Computed values

AgInSeS in I212121 by GW (G0W0@r2SCAN) → calculated direct band gap 1.44 eV, calculated band gap with SOC 1.42 eV, calculated minimum direct band gap with spin-orbit coupling 1.42 eV
Cs2IrI2Br4 in I4/mmm by r2SCAN+rVV10 → Ir quadrupolar coupling magnitude 273 MHz, highest ν_NQR(Ir) 137 MHz
BaFeCr2O8 (barium iron chromium oxide) in P-1 by r2SCAN+U shifted to the HSE06 gap → direct absorption coefficient at 589 nm 4.9 per μm
HfTi4Sn in P6/mmm by r2SCAN + SOC → magnetic anisotropy energy density 0.66 MJ/m³, magnetocrystalline energy 0.11 meV per magnetic atom
In2WO6 (indium tungsten oxide) in P42/mnm by r2SCAN + SOC → intrinsic carrier concentration at 900 K 4.7e+14 cm⁻³
TlHgRuCl6 (thallium mercury ruthenium chloride) in C2 by r2SCAN+rVV10 → Hg-site Vzz -11.0 ×10²¹ V/m², electric field gradient asymmetry η at the mercury nucleus 0.92, Hg quadrupolar coupling magnitude 103 MHz, highest ν_NQR(Hg) 58.1 MHz
LaAu6Zn6 intermetallic in Immm by r²SCAN → electric field gradient asymmetry η at the lanthanum nucleus 0.09
CsNb4Cl11 (cesium niobium chloride) in Pmma by r2SCAN shifted to the HSE06 gap → direct absorption coefficient at 589 nm 2.4 per μm
KAlH4P4O14 in P-1, at 300 K by r2SCAN+rVV10 → lattice thermal conductivity (kL) 2.9 W/(m K), κL (isotopically pure) 2.9 W/(m K), lattice thermal conductivity at a grain size of 100 nm 2.4 W/(m K), lattice thermal diffusivity 1.4 mm²/s, anharmonic phonon line width in % of frequency (heat-capacity-weighted average) 2.1
K5UO6 (potassium uranium oxide) in C2/m by r²SCAN → ΔHf -2.2 eV atom⁻¹
SbAs3Se6 in P21/m, electrons by HSE06 + SOC → Seebeck coefficient α for a doping density of 1e+21/cm³ at 300 K -16 μV/K
SrCa2Au in Pnma by r²SCAN → Sr-site Vzz -4.44 ×10²¹ V/m², electric field gradient asymmetry η at the strontium nucleus 0.85, Sr quadrupolar coupling magnitude 32.8 MHz, highest ν_NQR(Sr) 5.12 MHz, Ca-site Vzz 1.98 ×10²¹ V/m², electric field gradient asymmetry η at the calcium nucleus 0.47
SrPtZn2 in Cmcm by r²SCAN → Pt-site Vzz 14.8 ×10²¹ V/m², electric field gradient asymmetry η at the platinum nucleus 0.43
ordered Hf0.5Zr0.5O2 in P-4m2, Hf self-interstitial (Hf_{i}), under the most favorable growth conditions for the defect by r2SCAN with HSE06 band edges (remark: further charges may be stable) → defect formation energy at the valence band maximum (q = +3) -8.37 eV, defect formation energy at the valence band maximum (q = +1) -0.62 eV, defect formation energy at the valence band maximum (q = 0) 3.81 eV
FePd2Au intermetallic in P4/mmm, 197Au Mössbauer spectroscopy by r²SCAN → Mössbauer quadrupole splitting of gold -1.00 mm/s, Au-site Vzz -9.35 ×10²¹ V/m², electric field gradient asymmetry η at the gold nucleus 0.17
TiO2(110) (rutile type) covered by La(111) by r2SCAN+rVV10 (remark: this method failed its lab check) → interface separation energy 2.78 J/m^2, work of adhesion (capped at twice the metal surface energy) 1.70 J/m^2, wetting angle θ 0 degrees